Calculated properties

Ti at the Rh Σ3 (112)[1$\bar{1}$0] symmetric tilt GB (fcc), substitutional at a Rh site 3.6 Å from the GB plane, one solute per 0.71 nm² by r2SCAN (remark: this method missed its lab check) → segregation energy relative to a substitutional site in bulk Rh (negative = favorable segregation) 0.06 eV